Calculated properties

We ran DFT-r2SCAN on Pt3Zn2Al in P-3m1 and found that its λ at the reflectance dip is 420 nm and its R_min at the reflectivity dip is 37 %.
We ran DFT-r2SCAN on the Mg-Rh-Pd-Sn compound MgRhPdSn in F4̄3m and found that its Rh-4d N(EF) per eV per Rh atom is 0.90, its Pd-4d N(EF) per eV per Pd atom is 0.33, its Sn-5s N(EF) per eV per Sn atom is 0.065 and its Sn-5p N(EF) per eV per Sn atom is 0.56.
When TiGeSe₃ in Pnma is calculated with r2SCAN+rVV10, the Ti 3d orbital occupancy per atom is 2.6, the band center ε_3d − E_VBM of occupied Ti states is -2.94 eV, the Ge 4s orbital occupancy per atom is 1.8, the band center ε_4s − E_VBM of occupied Ge states is -7.01 eV, the Ge 4p orbital occupancy per atom is 2.0 and the Se 4p orbital occupancy per atom is 4.4.
When the silver magnesium iridium fluoride AgMgIrF₆ in P3̄1c is calculated with DFT-r2SCAN, the energy above the convex hull is 59 meV per atom, the cohesive energy per atom is 4.08 eV/atom, the mass per unit volume is 5.73 g/cc and the formation energy per atom including spin-orbit coupling is -2.208 eV/atom.
When TlAu(IO₃)₄ in C2 is calculated with DFT-HSE06, the calculated minimum direct band gap is 3.20 eV, the bandgap calculated with spin–orbit coupling (SOC) is 3.22 eV and the calculated lowest direct energy gap with spin–orbit effects is 3.26 eV.
We ran r2SCAN+U on CaLa₂Cr₂Ti₂O₁₂ in C2 and found that its elastic constant C11 is 333 GPa, its elastic constant C12 is 115 GPa, its elastic constant C13 is 107 GPa, its elastic constant C22 is 311 GPa, its elastic constant C23 is 144 GPa and its elastic constant C33 is 331 GPa.
When gamma1-Cr₅Al₈ in I4̄3m is calculated with DFT-r2SCAN, the ⟨q_Bader⟩(Cr) is -0.25 e and the ⟨q_Bader⟩(Al) is 0.16 e.
We ran DFT-r2SCAN on P₃TeO₉ in Cc and found that its magnetic moment per atom is 0.08 μB per atom.
We ran r2SCAN+U on dittmarite-type KMnPO₄·H₂O and found that its dNN(H–O) is 0.98 Å, its dNN(P–O) is 1.52 Å, its dNN(Mn–O) is 2.10 Å and its dNN(K–O) is 2.67 Å.
When (C₆H₄S₄)(C₆O₂I₄) in P1̄ is calculated with r2SCAN+rVV10, the ⟨q_Bader⟩(C) is -0.04 e, the ⟨q_Bader⟩(H) is 0.15 e, the ⟨q_Bader⟩(O) is -1.19 e, the ⟨q_Bader⟩(S) is 0.38 e and the ⟨q_Bader⟩(I) is 0.17 e.
We ran DFT-r2SCAN on the Sc-Al-Sn compound Sc₄Al₃Sn in Pmm2 and found that its interband ε2 at 3 eV is 8.8 and its interband ε2 at 5 eV is 12.
When Ca₂PI in R3̄m is calculated with r2SCAN+rVV10, the electron density-of-states effective mass is 1.1 m0, the 300 K effective density of conduction-band states NC is 3.1e+19 cm^-3, the energy difference between the first and second conduction bands is 1.35 eV, the effective mass of holes is 1.9 m0, the hole density-of-states effective mass is 2.8 m0 and the effective density of states at the valence band edge at 300 K is 1.2e+20 cm^-3.
When the 119Sn Mössbauer spectrum of Rb₂SnTeSe₂ in P1̄ is calculated with r2SCAN+rVV10, the chemical isomer shift of tin relative to SnO₂ or CaSnO₃ is 1.60 mm/s, the Sn quadrupole splitting is 1.14 mm/s, the principal EFG component Vzz at the Sn site is -12.4 ×10²¹ V/m² and the EFG asymmetry parameter η at the Sn site is 0.82.
When MgTi₂O₂(PO₄)₂ in P2₁/c is calculated with DFT-r2SCAN, the band-gap shift per unit pressure is 7.6 meV/GPa, the calculated change in band gap per unit volumetric strain is -0.82 eV and the incompressibility K is 107 GPa.
We ran DFT-r2SCAN on the Zr-Pt-Al compound ZrPtAl₂ in Pnma and found that its optical reflectivity R at 450 nm is 52 %, its optical reflectivity R at 550 nm is 54 %, its optical reflectivity R at 633 nm is 55 % and its optical reflectivity R at 650 nm is 55 %.
When Gd₂Zr₂O₅Se₂ in I4/mmm is calculated with DFT-r2SCAN, the asymptotic Curie temperature is -7.0 K.
When CsAgO2 in Cmcm is calculated with r2SCAN shifted to the HSE06 gap, the direct absorption onset at α = 1 μm⁻¹ is 3.19 eV, the calculated absorption onset relative to the band gap is 0.41 eV, the direct absorption onset at α = 10 μm⁻¹ is 3.91 eV, the direct absorption coefficient at 589 nm is 0.00 per μm and the photovoltaic efficiency limit of a 0.5 μm film from direct optical transitions is 2.5 %.
When LaP₅O₁₄ in Pmna is calculated with DFT-r2SCAN, the r2SCAN Eg w/o SOC is 6.02 eV.
When Y8GeP3Te4 in R-3m is calculated with r2SCAN+rVV10, the calculated VBM–CBM gap is 0.00 eV.
We ran DFT-r2SCAN on the sodium phosphide NaP₂ in C2/m and found that its energy above the convex hull is 15 meV per atom, its cohesive energy per atom is 3.02 eV/atom and its mass per unit volume is 2.21 g/cc.
When the Ca-Ga-Al compound Ca₃Ga₄Al₇ in C2/m is calculated with DFT-r2SCAN (remark: metallic, and in good metals electrons carry most of the heat), the Pugh's ratio B/G is 1.54, the longitudinal sound velocity vL is 5.79 km s⁻¹, the shear wave velocity is 3.42 km s⁻¹, the mean sound velocity vm is 3.78 km s⁻¹, the ΘD is 419 K and the minimum lattice thermal conductivity κ_min is 0.97 W m⁻¹ K⁻¹.
When Pd15Cu4Ag in P4/mmm is calculated with DFT-r2SCAN, the magnetic moment per atom is 0.00 μB per atom.
We ran DFT-r2SCAN on the bismuth magnesium aluminum oxide BiMg₂AlO₆ in R3 and found that its electron density-of-states effective mass is 0.45 m0, its 300 K effective density of conduction-band states NC is 7.7e+18 cm^-3, its effective mass of holes is 4.1 m0, its hole density-of-states effective mass is 10 m0, its effective density of states at the valence band edge at 300 K is 8.3e+20 cm^-3 and its energy offset between the first and second valence bands is 0.00 eV.
When K3CrO4 in Fmm2 is calculated with r2SCAN+U shifted to the HSE06 gap, the calculated absorption onset relative to the band gap is 1.59 eV, the direct absorption onset at α = 10 μm⁻¹ is 4.15 eV, the direct absorption coefficient at 589 nm is 0.00 per μm and the photovoltaic efficiency limit of a 0.5 μm film from direct optical transitions is 0.1 %.
When Ba₂ZnSi₂O₇ in C2/c is calculated with GW (G0W0@r2SCAN), the calculated VBM–CBM gap is 7.01 eV.
When the thallium uranium selenide Tl₅USe₅ in C2/m is calculated with r2SCAN+rVV10, the U spin moment magnitude (with SOC) is 1.28 μB.
When C12H34Gd2N2O26P4 in P-1 is calculated with r2SCAN+rVV10, the ⟨q_Bader⟩(N) is -1.08 e, the ⟨q_Bader⟩(H) is 0.37 e, the ⟨q_Bader⟩(Gd) is 2.32 e, the ⟨q_Bader⟩(C) is 0.51 e, the ⟨q_Bader⟩(P) is 3.69 e and the ⟨q_Bader⟩(O) is -1.38 e.
We ran DFT-r2SCAN on the La-Zr-Ga compound LaZr₂Ga₂ in I4/mmm and found that its CIELAB lightness is 75, its CIELAB a* is -5, its CIELAB b* is 1 and its C* (CIELAB color) is 5.
When the rubidium potassium protactinium chloride RbKPaCl₆ in P3̄1c is calculated with r2SCAN+rVV10, the protactinium site moment is 0.93 μB.
We ran DFT-r2SCAN on the Sc-Au-Ga compound Sc₃AuGa₂ in P4/mmm and found that its interband ε2 at 3 eV is 13 and its interband ε2 at 5 eV is 8.6.
We ran DFT-r2SCAN on skutterudite Sn3Ir2Se3 in R-3 and found that its G is 60.8 GPa, its Young's modulus E is 153 GPa, its Poisson's ratio ν is 0.26, its mass per unit volume is 8.85 g/cc, its incompressibility K is 104 GPa and its elastic anisotropy index Aᵁ is 0.16. As measured, it has a density of 9.054 g/cm³ (rhombohedral, calculated from X-ray cell).
When the U-Pd-Cu compound UPdCu₄ in F4̄3m is calculated with DFT-r2SCAN, the U-6d N(EF) per eV per U atom is 0.60, the U-5f N(EF) per eV per U atom is 1.74, the Pd-4d N(EF) per eV per Pd atom is 0.13 and the Cu-3d N(EF) per eV per Cu atom is 0.083.